DFT results

| crystal | symmetry | theory | result |
|---|---|---|---|
| tetragonal Rb2Ba22Si8O39 | P4/m, tetragonal | r²SCAN | crystal density 5.53 g/cm^3; decomposition energy (negative if stable) 19 meV per atom; atomization energy per atom 5.82 eV atom⁻¹ |
| La3Lu2Ga3O12 garnet | - | r²SCAN | crystal density 6.99 g/cm^3; decomposition energy (negative if stable) -26 meV per atom; atomization energy per atom 6.37 eV atom⁻¹ |
| Ti8Pb3O4 | C2/m | r²SCAN | crystal density 7.89 g/cm^3; atomization energy per atom 5.19 eV atom⁻¹; Fermi-level density of states 0.664 per eV per atom |
| orthorhombic CrSn2O4(PO4)2 | Pbcn, orthorhombic | r2SCAN+rVV10 | crystal density 3.88 g/cm^3; decomposition energy (negative if stable) 12 meV per atom; atomization energy per atom 5.13 eV atom⁻¹ |